DFT results

When Ba3Cd4O7 (space group C2/m) is calculated with DFT (r2SCAN), the net spin moment is 0.00 Bohr magnetons per atom.
When Lu2Co3O7 (space group Pnnm) is calculated with DFT (r2SCAN) (remark: the magnetic order is undecided), the largest atom-resolved magnetic moment is 2.52 μB, the saturation magnetic polarisation Js is 0.00 T and the energetic preference for ferromagnetism over the lowest-lying alternative ordering is -54 meV per magnetic atom.